r²SCAN predicts that FeSi-type PdAl(201) surface has a specific surface energy of 1.66 J/m². r²SCAN gives MgTi5Al4 (space group P4/m, tetragonal) a theoretical electronic band gap of 0.00 eV. r²SCAN gives Gd4NiHf2O12 (space group P1, triclinic) (remark: the magnetic order is undecided) a net magnetization of 0.11 μB/atom. PBEsol, at the ground state's structure predicts that NaLiCa2Lu2Si2O8F4 (space group I4_1/acd, tetragonal) has an estimated EC − E_5d(Ce³⁺) of 1.23 eV. r²SCAN predicts that MgSc2Si2O8 (space group P21/c) has a net magnetization of 0.00 μB/atom. r²SCAN predicts that Sc2NI (space group P63/mmc) has a net magnetization of 0.00 μB/atom. r²SCAN predicts that Er2Pt9Ga3 (space group C2/c) has a compression modulus of 187 GPa. r²SCAN predicts that Ag16PdTa15O47F(01-1) surface (space group P1, triclinic) (remark: may be polar) has a specific surface energy of 1.19 J/m². PBEsol predicts that hR24-WB3 (space group R-3m) has a D_calc of 9.90 g/cm^3, an energy above the lowest-energy combination of other phases of -8 meV atom⁻¹ and a total density of states (TDOS) at EF of 0.09 per eV per atom. the RPA on parting layers (on PBEsol's orbitals, with r²SCAN+D4's spacing and relaxation) gives Cd(NH3)2F2 (space group C2, monoclinic) an exfoliation energy in the random phase approximation of 47.2 meV/Å². HSE06 with spin-orbit coupling gives MgCd2Te3 (space group Cc, monoclinic) a minimum direct gap minus fundamental gap from HSE06 with spin-orbit coupling of 0.00 eV and a HSE06 energy gap without minus with spin-orbit interaction of 0.29 eV. r²SCAN predicts that Sc2Si2S7 (space group C2, monoclinic) has a net magnetization of 0.00 μB/atom. r²SCAN+rVV10 gives Co2PdTe6(0001) surface (space group P-31m, trigonal) (NM calculation) a specific surface energy of 0.35 J/m². PBEsol predicts that AlTiCS2 (space group Cmcm, orthorhombic) has a D_calc of 2.55 g/cm^3, an energy above the lowest-energy combination of other phases of 693 meV atom⁻¹ and a total density of states (TDOS) at EF of 0.48 per eV per atom. r²SCAN+rVV10 predicts that Cs4Rb2C32Te9 (space group Pmm2) has a ΔHf of -0.23 eV per atom. r²SCAN gives Sc2HfN3(110) surface (space group I4/mmm, tetragonal) an electron work function of 2.07 eV. a fit to the RPA's screening (on r²SCAN's bands) gives Na3AgSn2S6 (space group C2/m) a screening parameter μ of 1.25 Å⁻¹. HSE06 gives SrPb2NdGaTi3O12 (space group P1, triclinic) (remark: 4f levels left out) a theoretical electronic band gap of 3.32 eV. r²SCAN predicts that pyrochlore gadolinium stannate(210) surface has a specific surface energy of 1.92 J/m². r²SCANh predicts that CaCu16In8B7Se31Br (space group P1, triclinic) has a theoretical electronic band gap of 1.43 eV. r²SCAN predicts that BaHf6Ta2Sb4S24 (space group P-1, triclinic) has a theoretical electronic band gap of 1.27 eV. r²SCAN+rVV10 gives Sr3PbSe4 (space group I4/mmm, tetragonal) a D_calc of 5.43 g/cm^3, an energy above the lowest-energy combination of other phases of 2 meV atom⁻¹ and a cohesion energy of 4.43 eV per atom. r²SCAN gives Zr3Ta2Sn3 (space group P63/mcm) a volume of 21.2 Å3/atom. r²SCAN gives Sc3Ta2Pb2B8 (space group P-6m2) a volume of 12.6 Å3/atom. r²SCAN+rVV10 gives B4As2O9 (space group P3, trigonal) an energy gain upon hole self-trapping of 0.70 eV and a depth of the hole polaron level of 1.98 eV. r²SCAN+rVV10 predicts that Al2(TeO3)3 (space group P63/m) has a volume of 13.9 Å3/atom. r²SCAN+rVV10 gives MnHg8P14S (space group Cm, monoclinic) a D_calc of 6.79 g/cm^3, an energy above the lowest-energy combination of other phases of 135 meV atom⁻¹, a cohesion energy of 2.55 eV per atom and a total density of states (TDOS) at EF of 0.08 per eV per atom. HSE06 gives Nd8BiO4(AsO4)7 (space group P1, triclinic) a ΔHf of -2.35 eV per atom. r²SCAN gives Er5Pd2Cu (space group I4/mcm, tetragonal) a ΔHf of -0.53 eV per atom. r²SCAN+rVV10 predicts that CaPdTe (space group F-43m) has a compression modulus of 70 GPa. r²SCAN predicts that Zr6RuO (space group P-1) has a G-modulus of 65 GPa and a modulus of elasticity in tension of 167 GPa. r²SCAN predicts that Nb5Ge2B (space group I4/mcm, tetragonal) has a ΔHf of -0.54 eV per atom.